Calculated properties

Within r2SCAN+rVV10//rev-vdW-DF2, AlHI₂ on Al/Co-terminated CoAl(110) (remark: the same calculation in rev-vdW-DF2 missed its lab check on binding energies; an adsorbate has partly split; some starts fell apart, so it may be short-lived; the slab's lower magnetic state isn't used) is found to have a G_ads (harmonic), 10 Pa, 200 °C of -2.48 eV, a G_ads (harmonic), 10 Pa, 300 °C of -2.21 eV and a G_ads (harmonic), 10 Pa, 400 °C of -1.94 eV.
HCN on Ni/Si-terminated NiSi(111) was studied in rev-vdW-DF2 (remark: this method missed its lab check on binding energies), where its G_ads (harmonic), 10 Pa, 200 °C equals -0.83 eV, its G_ads (harmonic), 10 Pa, 300 °C equals -0.56 eV and its G_ads (harmonic), 10 Pa, 400 °C equals -0.29 eV.
adsorbed cyclo[CH(SiI₃)CHCHCHCH] on the Si-terminated PtSi(011) surface (axes b < a < c) was studied in r2SCAN+rVV10//rev-vdW-DF2 (remark: the same calculation in rev-vdW-DF2 missed its lab check on binding energies), where its G_ads (harmonic), 10 Pa, 200 °C equals -1.12 eV, its G_ads (harmonic), 10 Pa, 300 °C equals -0.79 eV and its G_ads (harmonic), 10 Pa, 400 °C equals -0.46 eV.
AlH2I adsorbed on Al-terminated θ-CuAl2(001) was studied in optB88-vdW//rev-vdW-DF2 (remark: the same calculation in rev-vdW-DF2 missed its lab check on binding energies), where its G_ads (harmonic), 10 Pa, 200 °C equals -0.55 eV, its G_ads (harmonic), 10 Pa, 300 °C equals -0.28 eV and its G_ads (harmonic), 10 Pa, 400 °C equals -0.01 eV.
CH3CHO adsorbed on Ru/Si-terminated CsCl-type RuSi(110) was studied in r2SCAN+rVV10//rev-vdW-DF2 (remark: the same calculation in rev-vdW-DF2 missed its lab check on binding energies), where its G_ads (harmonic), 10 Pa, 200 °C equals 0.56 eV, its G_ads (harmonic), 10 Pa, 300 °C equals 0.83 eV and its G_ads (harmonic), 10 Pa, 400 °C equals 1.10 eV.
SiH3Cl adsorbed on Ir(111) was studied in rev-vdW-DF2 (remark: this method missed its lab check on binding energies; some starts fell apart, so it may be short-lived), where its G_ads (harmonic), 10 Pa, 200 °C equals 0.67 eV, its G_ads (harmonic), 10 Pa, 300 °C equals 0.88 eV and its G_ads (harmonic), 10 Pa, 400 °C equals 1.09 eV.
Within RPBE//rev-vdW-DF2, SiI₃CH₃ adsorbed on the Si-terminated HfSi(210) surface (b < c < a) (remark: the same calculation in rev-vdW-DF2 missed its lab check on binding energies; an adsorbate has partly split; some starts fell apart, so it may be short-lived) is found to have a G_ads (harmonic), 10 Pa, 200 °C of 0.57 eV, a G_ads (harmonic), 10 Pa, 300 °C of 0.83 eV and a G_ads (harmonic), 10 Pa, 400 °C of 1.09 eV.
Within r2SCAN+rVV10//rev-vdW-DF2, CH₃CH₂CHCH₂_ads on ruthenium (10-11) (remark: the same calculation in rev-vdW-DF2 missed its lab check on binding energies) is found to have a G_ads (harmonic), 10 Pa, 200 °C of -0.77 eV, a G_ads (harmonic), 10 Pa, 300 °C of -0.49 eV and a G_ads (harmonic), 10 Pa, 400 °C of -0.21 eV.
Al(C₂H₅)₂Cl adsorbate on Al₃Ti(110), Al-terminated was studied in rev-vdW-DF2 (remark: this method missed its lab check on binding energies; some starts fell apart, so it may be short-lived), where its G_ads (harmonic), 10 Pa, 200 °C equals 0.08 eV, its G_ads (harmonic), 10 Pa, 300 °C equals 0.35 eV and its G_ads (harmonic), 10 Pa, 400 °C equals 0.62 eV.
SiO/MoSi₂(110) (tetragonal phase, Mo/Si-terminated) was studied in rev-vdW-DF2 (remark: this method missed its lab check on binding energies), where its G_ads (harmonic), 10 Pa, 200 °C equals -1.15 eV, its G_ads (harmonic), 10 Pa, 300 °C equals -0.89 eV and its G_ads (harmonic), 10 Pa, 400 °C equals -0.64 eV.
Within r2SCAN+rVV10//rev-vdW-DF2, TiI4 adsorbed on N/Ti-terminated TiN(100) (remark: the same calculation in rev-vdW-DF2 missed its lab check on binding energies; an adsorbed state has a lower form, perhaps behind a barrier) is found to have a G_ads (harmonic), 10 Pa, 200 °C of -1.28 eV, a G_ads (harmonic), 10 Pa, 300 °C of -1.02 eV and a G_ads (harmonic), 10 Pa, 400 °C of -0.76 eV.
Zn(ads) on Cu(111) was studied in RPBE//rev-vdW-DF2 (remark: the same calculation in rev-vdW-DF2 missed its lab check on binding energies), where its G_ads (harmonic), 10 Pa, 200 °C equals 0.26 eV, its G_ads (harmonic), 10 Pa, 300 °C equals 0.46 eV and its G_ads (harmonic), 10 Pa, 400 °C equals 0.65 eV.
Within rev-vdW-DF2, SiHCl₃_ads on cobalt (0001) (remark: this method missed its lab check on binding energies; some starts fell apart, so it may be short-lived) is found to have a G_ads (harmonic), 10 Pa, 200 °C of 0.77 eV, a G_ads (harmonic), 10 Pa, 300 °C of 1.01 eV and a G_ads (harmonic), 10 Pa, 400 °C of 1.24 eV.
Within rev-vdW-DF2, AlH₂Cl_ads on molybdenum (110) (remark: this method missed its lab check on binding energies; some starts fell apart, so it may be short-lived) is found to have a G_ads (harmonic), 10 Pa, 200 °C of -1.85 eV, a G_ads (harmonic), 10 Pa, 300 °C of -1.60 eV and a G_ads (harmonic), 10 Pa, 400 °C of -1.35 eV.
Within rev-vdW-DF2, Ti(N(CH3)2)4 adsorbed on Si/Ti-terminated C54-TiSi2(131) (axes a < b < c) (remark: this method missed its lab check on binding energies; some starts fell apart, so it may be short-lived) is found to have a G_ads (harmonic), 10 Pa, 200 °C of -0.79 eV, a G_ads (harmonic), 10 Pa, 300 °C of -0.38 eV and a G_ads (harmonic), 10 Pa, 400 °C of 0.02 eV.
Within rev-vdW-DF2, SiCl₄ adsorbate on NbSi₂(10-12), Si-terminated (remark: this method missed its lab check on binding energies) is found to have a G_ads (harmonic), 10 Pa, 200 °C of 0.77 eV, a G_ads (harmonic), 10 Pa, 300 °C of 1.00 eV and a G_ads (harmonic), 10 Pa, 400 °C of 1.22 eV.
Within optB88-vdW//rev-vdW-DF2, Hacac adsorbed on Si-terminated MnP-type RhSi(011) (axes b < a < c) (Hacac: acetylacetone (enol)) (remark: the same calculation in rev-vdW-DF2 missed its lab check on binding energies) is found to have a G_ads (harmonic), 10 Pa, 200 °C of -0.13 eV, a G_ads (harmonic), 10 Pa, 300 °C of 0.16 eV and a G_ads (harmonic), 10 Pa, 400 °C of 0.45 eV.
Within rev-vdW-DF2, AlH(CH₃)I adsorbate on Al-terminated γ-TiAl (110) (remark: this method missed its lab check on binding energies; some starts fell apart, so it may be short-lived) is found to have a G_ads (harmonic), 10 Pa, 200 °C of -0.52 eV, a G_ads (harmonic), 10 Pa, 300 °C of -0.24 eV and a G_ads (harmonic), 10 Pa, 400 °C of 0.03 eV.
Within optB88-vdW//rev-vdW-DF2, the cyclic surface species cyclo[CH(SiI₃)CHCHCHCH] on the mixed cobalt/silicon-terminated CoSi(100) face (remark: the same calculation in rev-vdW-DF2 missed its lab check on binding energies) is found to have a G_ads (harmonic), 10 Pa, 200 °C of -0.75 eV, a G_ads (harmonic), 10 Pa, 300 °C of -0.43 eV and a G_ads (harmonic), 10 Pa, 400 °C of -0.12 eV.
Within rev-vdW-DF2, HMe-amd adsorbed on Al-terminated RuAl(100) (HMe-amd: N,N'-dimethylacetamidine) (remark: this method missed its lab check on binding energies) is found to have a G_ads (harmonic), 10 Pa, 200 °C of -0.41 eV, a G_ads (harmonic), 10 Pa, 300 °C of -0.09 eV and a G_ads (harmonic), 10 Pa, 400 °C of 0.23 eV.
CH₃F on Al/Ir-terminated IrAl(110) was studied in rev-vdW-DF2 (remark: this method missed its lab check on binding energies), where its G_ads (harmonic), 10 Pa, 200 °C equals 0.76 eV, its G_ads (harmonic), 10 Pa, 300 °C equals 0.97 eV and its G_ads (harmonic), 10 Pa, 400 °C equals 1.17 eV.
Within rev-vdW-DF2, SiO_ads on tungsten (110) (remark: this method missed its lab check on binding energies) is found to have a G_ads (harmonic), 10 Pa, 200 °C of -2.20 eV, a G_ads (harmonic), 10 Pa, 300 °C of -1.95 eV and a G_ads (harmonic), 10 Pa, 400 °C of -1.70 eV.
SiF₂ adsorbed on Ni-terminated δ-Ni₂Si(100) (axes b < a < c) was studied in rev-vdW-DF2 (remark: this method missed its lab check on binding energies), where its G_ads (harmonic), 10 Pa, 200 °C equals -0.97 eV, its G_ads (harmonic), 10 Pa, 300 °C equals -0.72 eV and its G_ads (harmonic), 10 Pa, 400 °C equals -0.47 eV.
Within r2SCAN+rVV10//rev-vdW-DF2, C₂H₆ adsorbate on NiSi₂(111), Si-terminated (remark: the same calculation in rev-vdW-DF2 missed its lab check on binding energies) is found to have a G_ads (harmonic), 10 Pa, 200 °C of 0.74 eV, a G_ads (harmonic), 10 Pa, 300 °C of 0.92 eV and a G_ads (harmonic), 10 Pa, 400 °C of 1.10 eV.
Within r2SCAN+rVV10//rev-vdW-DF2, Mo(PF₃)₆ adsorbate on Mo₃Si(110), Si-terminated (remark: the same calculation in rev-vdW-DF2 missed its lab check on binding energies) is found to have a G_ads (harmonic), 10 Pa, 200 °C of 0.81 eV, a G_ads (harmonic), 10 Pa, 300 °C of 1.10 eV and a G_ads (harmonic), 10 Pa, 400 °C of 1.38 eV.
Within RPBE//rev-vdW-DF2, CH3NH2 adsorbed on Hf/N-terminated HfN(100) (remark: the same calculation in rev-vdW-DF2 missed its lab check on binding energies; the program warned about an electronic state) is found to have a G_ads (harmonic), 10 Pa, 200 °C of 0.68 eV, a G_ads (harmonic), 10 Pa, 300 °C of 0.92 eV and a G_ads (harmonic), 10 Pa, 400 °C of 1.15 eV.
Within rev-vdW-DF2, Ir(C2H4)2Cp adsorbed on Si-terminated IrSi(011) (axes b < a < c) (remark: this method missed its lab check on binding energies; an adsorbed state has a lower form, perhaps behind a barrier) is found to have a G_ads (harmonic), 10 Pa, 200 °C of 0.32 eV, a G_ads (harmonic), 10 Pa, 300 °C of 0.61 eV and a G_ads (harmonic), 10 Pa, 400 °C of 0.90 eV.
Within optB88-vdW//rev-vdW-DF2, CO₂/t-WSi₂(112) (Si-terminated) (remark: the same calculation in rev-vdW-DF2 missed its lab check on binding energies) is found to have a G_ads (harmonic), 10 Pa, 200 °C of 0.25 eV, a G_ads (harmonic), 10 Pa, 300 °C of 0.50 eV and a G_ads (harmonic), 10 Pa, 400 °C of 0.75 eV.
Al(N(CH₃)₂)Cl₂ adsorbed on Al-terminated Al₃Ta(110) was studied in rev-vdW-DF2 (remark: this method missed its lab check on binding energies), where its G_ads (harmonic), 10 Pa, 200 °C equals -1.30 eV, its G_ads (harmonic), 10 Pa, 300 °C equals -1.01 eV and its G_ads (harmonic), 10 Pa, 400 °C equals -0.73 eV.
Within rev-vdW-DF2, AlF₂I on Al/Ni-terminated NiAl(110) (remark: this method missed its lab check on binding energies; a bond is so stretched that an adsorbate may be little more than its pieces) is found to have a G_ads (harmonic), 10 Pa, 200 °C of -0.77 eV, a G_ads (harmonic), 10 Pa, 300 °C of -0.51 eV and a G_ads (harmonic), 10 Pa, 400 °C of -0.25 eV.